1. W5Ge3 in P63/mcm: r2SCAN formation energy 0.34 eV/atom